DFT results

Cu3Co3Te2O12 (space group R-3, rhombohedral) by r2SCAN+U with independent particles and r2SCAN+U's gap, where absorption reaches 1 per μm (remark: by direct transitions alone, 0.23 eV above the indirect gap) -> photon energy at α = 1 × 10⁴ cm⁻¹ 1.76 eV
Ag2AlBS4 (space group I-4, tetragonal) by hybrid DFT (HSE06) -> lattice contribution to the thermal conductivity at 300 K, maximum over all directions (Boltzmann transport, HSE06) 1.47 W/(m K)
AgCuCdSiSe4 (space group I-4, tetragonal) by MPB, on r2SCAN with the gap of HSE06 -> minimum pitch between two waveguides at 1550 nm 1434 nm
zirconium tin oxide (Zr3Sn7O20) (space group Cmmm, orthorhombic) by r2SCAN, of the electrons alone, at long wavelengths -> double refraction 0.120, refr. index 2.059
intermetallic Sr2ZnAl7(1 0 0) surface (space group P4mm, tetragonal) by DFT (r2SCAN) -> surface energy σ 0.9 J m-2
gadolinium neptunium telluride (GdNpTe4) (space group Imm2, orthorhombic) by DFT (r2SCAN) -> calculated band gap Eg 0.0 eV
platinum copper germanide (Pt4Cu3Ge) (space group I4/mmm, tetragonal), (0 0 1) face by DFT (r2SCAN) -> work function φ 4.6 eV
barium calcium phosphide (Ba2CaP2) (space group Cmc21, orthorhombic), temperature: 300 by hybrid DFT (HSE06) -> HSE06 lattice thermal conductivity κ_lat in the c direction at 300 K from the phonon Boltzmann equation 1.68 W/(m K)
mercury chloride (Hg3Cl2) (space group Fdd2, orthorhombic) by hybrid DFT (HSE06) -> calculated direct band gap 2.36 eV
palladium vanadium oxide (PdV2O6) (space group P-1, triclinic) by r2SCAN+U -> calculated direct band gap 1.00 eV, calculated band gap in the presence of spin-orbit coupling 0.86 eV
manganese indium molybdenum selenide (Mn2InMo3Se8) (space group R-3m, rhombohedral) by hybrid DFT (HSE06) -> calculated direct band gap 1.45 eV
TiGe2O6 (space group C2/c, monoclinic) by r2SCANh -> calculated direct band gap 4.90 eV, calculated band gap in the presence of spin-orbit coupling 4.83 eV, density ρ 4.18 g/cc, E_hull (compound itself excluded from the hull) 51 meV/atom